TaMoSe₄ in #187, tellurium substitutional on selenium (next to 3 Ta), 1/16 substitution by r2SCAN+D3(BJ) (remark: doubtful) => density of states N(E) averaged over approximately E_F ± 0.4 eV 0.300 states/eV per atom
KMo₃Se₃ in #176, phosphorus substitutional on selenium, 1/12 substitution by PET-OMAD-S (machine-learned potential) => energy of substitution 0.83 eV
W₃GeSi₅ in #8, (010)-oriented surface, d_slab = 9.1 Å by DFT (PBEsol) => E_vac − E_F 4.46 eV
ordered Mg₀.₅Zn₀.₅S₀.₅Se₀.₅ in #25, antimony substitutional on zinc, 1/8 substitution by DFT (PBE) => a-axis lattice constant 4.121 Å, b-axis lattice constant 4.041 Å, length of lattice vector c 5.741 Å, doped-site bond distance d_avg, averaged over the 4 nearest neighbours 2.807 Å, ΔV_atom/V_atom 2.294 %
spinel ZnIn2O4 in Fd-3m by r2SCAN+D4 => V/N 12.6 A^3/atom
SnO₂ in #154 by DFT-LDA => formation energy -1.47 eV/atom [expt.: SnO2 (rutile, P42/mnm): formation enthalpy = -580 kJ/mol]
Li₆MnCl₈ in #225 by DFT-LDA => net magnetization 0.33 μ_B/atom
GaGe₈Si₃ in #1, close dopant pair by optB86b-vdW (remark: doubtful: it includes the strain energy of another functional's geometry) => pair binding energy (negative = bound) -0.024 eV
Fe5Co4Ni in P4/mmm, (110) surface, 4.0 Å film by r2SCAN meta-GGA (remark: doubtful) => net magnetization 2.29 μ_B/atom
Li₂TeO₄ in #63 by DFT (PBEsol) (remark: doubtful) => hole effective mass m_h* harmonically averaged over directions 2.427 mₑ
In2PAs in P3m1, (11-20) surface, 6.3 Å film by HSE06@PBE => calculated direct gap E_g,dir 1.942 eV
TiRuIrAl in #99, neutral antisite titanium on the aluminum sublattice, supercell of 32 atoms by DFT (PBE) (remark: doubtful: the moment doesn't fit the electron count, so bands are partly filled on this k-mesh) => total spin moment per cell 0.572 μ_B, max. atomic spin moment m_s 0.055 μ_B
In₃Ga₃SbAs₅ in #8 by r2SCAN meta-GGA => largest normal-mode wavenumber at the simulation cell's Brillouin-zone center 245.6 cm^-1, alloy formation enthalpy from the R3m parent compounds InGaSb₂ and InGaAs₂ -5.489 meV atom⁻¹
RuPtAuCu in #25, (110)-oriented surface, d_slab = 4.5 Å by DFT (PBE) => calculated energy band gap 0.00 eV
Be6P2BiAs in Fmm2 by DFT (PBEsol) (remark: doubtful: the cell and its end members may not have kept one structure) => alloy formation enthalpy from the Pmm2 parent compounds Be₃PAs and Be₃PBi 3.651 meV atom⁻¹
In₂ScAlAs₄ in #156 by DFT (PBEsol) => formation energy -0.37 eV/atom